Simulation summary

[r2SCAN+rVV10] GaN(10-10) passivated by one OH on each outermost Ga and one H on each outermost N, with 4.1 HF per nm² adsorbed, 0.99 nm² cell (remark: a rebuilt layer, which a real surface needn't reach): average Bader charge, before surface modification, on surface O atoms that receive 1 added H = -1.26 e, mean Bader charge of surface O bonded to 1 added H, after modification = -1.23 e
[DD-RSH-CAM] zircon (ZrSiO4), Pd_Zr (remark: less sure for a partly filled d or f shell): acceptor ionization energy (0/−) = 2.31 eV, E_CBM - E(0/−) = 5.69 eV, E(−/2−) - E_VBM = 3.13 eV, E_CBM - E(−/2−) = 4.86 eV, E(2−/3−) - E_VBM = 5.92 eV, E_CBM - E(2−/3−) = 2.08 eV
[PBEsol (partly with r2SCAN force constants) + T-matrix] 4H-SiC in P63mc, Er on C's site, 4H polytype, quasi-cubic (k) C site, charge +3, Er relaxed off the site, like an interstitial beside a vacancy (remark: not checked against measurements; the defect's scattering is probably a little low; a charged defect's resonance can depend on the cell's size; from a small supercell, whose images affect the defect strongly; sensitive to a small gap between the defect's levels): frequency of the lowest phonon-scattering resonance, sharp or broad, determined from scattering phase shifts = 2.5 THz
[harmonic transition-state theory on r2SCAN+rVV10//rev-vdW-DF2] CH3C(CH)NH2* → CH2C(CH)NH2* + H*, Al/Cu-terminated θ-CuAl2(101) (remark: the same calculation in rev-vdW-DF2 missed its lab check on barriers; the surface itself rearranges): log₁₀(k_−1/s⁻¹), reverse step, per site with θ = 1 for each reacting adsorbate, T = 300 °C = 5.0
[DD-PBE0 on HSE06 geometries] AlN, Pd_Al, charge -2, spin 1/2, about Cs symmetry, nucleus: Al with 4 N at 1.82 to 1.92 Å, 3.09 Å from the atom with the most spin: quadrupole coupling constant C_Q(²⁷Al) = -6.85 MHz, spin density integrated over the atom's Voronoi cell = 0.004 electrons
[r2SCAN+rVV10] short-circuited W(110)/wurtzite Al0.67Sc0.33N(0001)/W(110) capacitor, 8 cation planes thick, ordered alloy with zigzag chains of the rarer cation, bcc W strained to fit the film, abrupt single-domain model, polarized from bottom to top, with one N moved from the film's outermost layer into the electrode at the bottom interface, one per 83 Å², neutral cell, planes counted from the interface that the polarization points away from (remark: not checked against measurements): change in band position relative to the Fermi level in cation plane 7 on introducing the defect = 0.02 eV, change in band position relative to the Fermi level in cation plane 8 on introducing the defect = 0.01 eV
[rev-vdW-DF2] adsorbed layer of CN on Al-terminated NiAl(100), 1.0 nm² cell: work function for an areal density of 1.0 adsorbates per nm² = 4.33 eV, Bader net charge per adsorbed species (mean) at 1.0/nm² = -2.53 e, work function for an areal density of 3.0 adsorbates per nm² = 4.69 eV, Bader net charge per adsorbed species (mean) at 3.0/nm² = -2.47 e, work function for an areal density of 4.0 adsorbates per nm² = 4.93 eV, Bader net charge per adsorbed species (mean) at 4.0/nm² = -1.82 e
[G0W0@ωB97X-D3(BJ)//ωB97X-D3(BJ)] gaseous ZnEt(OH), name: ethyl(hydroxo)zinc (remark: not checked against measurements): binding energy of occupied level 8 counted down from the HOMO, degenerate levels counted once = 15.3 eV, binding energy of occupied level 9 counted down from the HOMO, degenerate levels counted once = 17.1 eV, binding energy of occupied level 10 counted down from the HOMO, degenerate levels counted once = 17.5 eV, binding energy of occupied level 11 counted down from the HOMO, degenerate levels counted once = 20.3 eV, binding energy of occupied level 12 counted down from the HOMO, degenerate levels counted once = 24.0 eV, binding energy of occupied level 13 counted down from the HOMO, degenerate levels counted once = 29.5 eV
[r2SCAN with HSE06 band edges] cubic ordered Mg0.25Zn0.75Se in P-43m, Pd_i, an ordered alloy, in the growth that favours it most, with chemical potentials relative to the elements of -0.17 eV for Pd (remark: a lower state may be missing; not checked against measurements): formation energy at the VBM for charge state +2 = 0.51 eV, formation energy at the VBM for charge state +1 = 0.72 eV, formation energy at the VBM for charge state 0 = 1.55 eV, formation energy at the VBM for charge state -1 = 5.02 eV, defect formation energy with E_F halfway between the VBM and CBM = 1.55 eV
[ωB97M-V/C-PCM//B3LYP-D4] the aqueous oxidation of the Si-Ge bond of Si(OH)3-GeH3 (a cluster model of SiGe) by H2O2 with HF, 3 further explicit waters, etchant at 1 mol/L, its parts already together, multistep oxidation (remark: this method missed its lab check): free energy of the pre-reaction complex with respect to the isolated reactants at 25 °C = 16.4 kJ mol⁻¹, free energy of the adduct intermediate relative to the isolated reactants at 25 °C = 70.7 kJ mol⁻¹, ΔG_TS2 relative to the separated reactants, concerted Ge-O formation, Si-Ge and O-O scission and 3 H transfers, 25 °C = 104.5 kJ mol⁻¹, Gibbs energy ΔG of the post-reactive complex relative to the reactants at infinite separation (25 °C) = -483.6 kJ mol⁻¹
[harmonic transition-state theory on r2SCAN+rVV10//rev-vdW-DF2] iodine transfer from adsorbed SiI3 to the Si-terminated (10-11) surface of hexagonal MoSi2 to form adsorbed SiI2 (remark: the same calculation in rev-vdW-DF2 missed its lab check on barriers; the surface itself rearranges; an adsorbate has partly split; further bonds break past the saddle): log10 k_f(200 °C) in s⁻¹ = 11.8, log10 k_f(300 °C) in s⁻¹ = 12.0, log10 k_f(400 °C) in s⁻¹ = 12.1
[HSE06 ΔSCF on HSE06+D3(BJ) geometries] non-crystalline HfO2 on top of a single WS2 monolayer, Hf atom (bonded to 6 O at 2.05 to 2.23 Å; 2.4 Å from the defect's centre; 5.6 Å into the amorphous HfO2 from the interface) at an O vacancy (charge +2; 6.2 Å into the amorphous HfO2 from the interface) in a stack (remark: atoms' shifts narrowly missed their lab check; one small model of the interface; includes a wider rearrangement of the stack; the frozen core made Hf's shifts 21% too large in test molecules): Hf 4f core-level shift relative to the same atom in the defect-free structure = 0.82 eV